DFT results

Crystal & System & Method & Remark & Shortest Co-Cu distance [Å] & Expansion normal to the boundary, relative to the clean one [Å] \\
\hline
Co at the Σ11 (332)[1-10] symmetric tilt grain boundary in fcc Cu & substituting for Cu, 0.83 solute atoms per nm² & r²SCAN & the solute's site lies off the boundary plane & 2.49 & 0.00 \\